Calculated properties

## PtK₂O₂ (space group Immm)
derived from AMSET without the carriers' screening of phonons (r²SCAN's bands fitted to HSE06's, with spin-orbit coupling), and from the phonons' Boltzmann equation (r²SCAN) results
peak figure of merit with holes at 600 K for the lattice scaled from 300 K: 0.0307

## AuNa₂P (space group Cmcm)
derived from AMSET without the carriers' screening of phonons (r²SCAN's bands fitted to HSE06's, with spin-orbit coupling), and from the phonons' Boltzmann equation (r²SCAN) results
peak figure of merit with holes at 600 K for the lattice scaled from 300 K: 0.73

## HgMgTeSe (space group R3m)
derived from AMSET without the carriers' screening of phonons (r²SCAN's bands fitted to HSE06's, with spin-orbit coupling), and from the phonons' Boltzmann equation (r²SCAN+rVV10) results
peak figure of merit with holes at 600 K for the lattice scaled from 300 K: 0.423

## ZnHgTe₂ (space group I-42d)
derived from AMSET without the carriers' screening of phonons (r²SCAN's bands fitted to HSE06's, with spin-orbit coupling), and from the phonons' Boltzmann equation (r²SCAN+rVV10) results
peak figure of merit with holes at 600 K for the lattice scaled from 300 K: 0.897

## In₅AgTe₈ (space group P-42m)
derived from AMSET without the carriers' screening of phonons (r²SCAN's bands fitted to HSE06's, with spin-orbit coupling), and from the phonons' Boltzmann equation (r²SCAN+rVV10) results
peak figure of merit with holes at 600 K for the lattice scaled from 300 K: 0.408

## Sn₂Rb₂S₃ (space group P2₁/c), temperature: 300
derived from AMSET without the carriers' screening of phonons (r²SCAN's bands fitted to HSE06's, with spin-orbit coupling), and from the phonons' Boltzmann equation (r²SCAN+rVV10) results
peak figure of merit with holes at 600 K for the lattice scaled from 300 K: 0.201

## NaGaTe2 (space group I4/mcm)
derived from AMSET without the carriers' screening of phonons (r²SCAN's bands fitted to HSE06's, with spin-orbit coupling), and from the phonons' Boltzmann equation (r²SCAN+rVV10) results
peak figure of merit with holes at 600 K for the lattice scaled from 300 K: 0.73

## RuSi₂ (space group Cmce)
derived from AMSET without the carriers' screening of phonons (r²SCAN's bands fitted to HSE06's, with spin-orbit coupling), and from the phonons' Boltzmann equation (r²SCAN) results
peak figure of merit with holes at 600 K for the lattice scaled from 300 K: 0.050

## Nb₈SrO₁₄ (space group Pbam)
derived from AMSET without the carriers' screening of phonons (r²SCAN's bands fitted to HSE06's, with spin-orbit coupling), and from the phonons' Boltzmann equation (r²SCAN) results
peak figure of merit with holes at 600 K for the lattice scaled from 300 K: 0.073

## Al₄CdSb₄S (space group I-4), temperature: 300
derived from AMSET without the carriers' screening of phonons (r²SCAN's bands fitted to HSE06's, with spin-orbit coupling), and from the phonons' Boltzmann equation (r²SCAN+rVV10) results
peak figure of merit with holes at 600 K for the lattice scaled from 300 K: 0.386

## chalcopyrite ZnSnP2 (space group I-42d)
derived from AMSET without the carriers' screening of phonons (r²SCAN's bands fitted to HSE06's, with spin-orbit coupling), and from the phonons' Boltzmann equation (r²SCAN) results
peak figure of merit with holes at 600 K for the lattice scaled from 300 K: 0.163

## SnIn₂ZnP₄ (space group I-42m)
derived from AMSET without the carriers' screening of phonons (r²SCAN's bands fitted to HSE06's, with spin-orbit coupling), and from the phonons' Boltzmann equation (r²SCAN+rVV10) results
peak figure of merit with holes at 600 K for the lattice scaled from 300 K: 0.138